Computed values

| Formula | Space group | Theory | Result |
|---|---|---|---|
| CdBiCsCl6 | P312 | r²SCAN shifted to the HSE06 gap with spin–orbit coupling | refractive index in the long-wavelength limit 1.81; electronic dielectric constant 3.26; real part of the complex refractive index at 589 nm 1.87; long-wavelength refractive-index anisotropy 0.020; birefringence at 589 nm 0.026; Abbe coefficient 17 |
| Cr2PdNa3Se6 | C2/m | r²SCAN shifted to the HSE06 gap | refractive index in the long-wavelength limit 3.23; electronic dielectric constant 10.4; real part of the complex refractive index at 589 nm 3.43; long-wavelength refractive-index anisotropy 0.641; birefringence at 589 nm 1.065; direct optical absorption onset E_onset at 1 μm⁻¹ 0.85 eV |